Computed values

(0001) surface of α (corundum, R-3c) Ga2O3, bare, lowest termination found / r2SCAN+rVV10 (remark: not checked against measurements) / γs 1.50 J/m²